First-principles data

At the r²SCAN level, CeNi₅ (P6/mmm) shows a magnetic moment per atom of 0.2 μB per atom. According to r²SCAN, CdGaSbS (R3m) has a magnetic moment per atom of 0.0 μB per atom. At the r²SCAN level, Rb6AlSb3 (P21/m) shows a magnetic moment per atom of 0.0 μB per atom. At the r2SCAN+rVV10 level, cubic perovskite KSnCl₃ shows a magnetic moment per atom of 0.0 μB per atom. At the r2SCAN+rVV10 level, KTcO₄ (P2₁/c) shows a magnetic moment per atom of 0.0 μB per atom. At the r²SCAN level, Rb₂AsS₃ (P2₁/c) shows a magnetic moment per atom of 0.0 μB per atom. At the r²SCAN level, Ti₄MoC₄N (P6₃/mmc) shows a magnetic moment per atom of 0.0 μB per atom. According to PBEsol, ZrTi₂S (Cmcm) has a magnetic moment per atom of 0.0 μB per atom. According to r2SCAN+rVV10, Ru₂BeGe (P4/mmm) has a magnetic moment per atom of 0.0 μB per atom. At the r²SCAN level, Fe3Rh (P-6m2) shows a magnetic moment per atom of 0.0 μB per atom. In the lab, Fe0.75Rh0.25 (alloy) shows a saturation moment per atom of 2.39 μB (0 K). At the r2SCAN+rVV10 level, Al₁₁O₁₅N (P1) shows a magnetic moment per atom of 0.0 μB per atom. At the r²SCAN level, Nb₃In₂C (P4₁32) shows a magnetic moment per atom of 0.0 μB per atom.